Simulation summary

Compound  Symmetry  Method  Total magnetic moment per atom [μ_B/atom]
BaSrFeO4  Cmcm  r²SCAN+U  0.57
orthorhombic MnFeP  -  DFT-r2SCAN  1.33
Sr2MoO4  Pbca  r²SCAN+U  0.00
CeTeCl  P4/nmm  r²SCAN+rVV10  0.00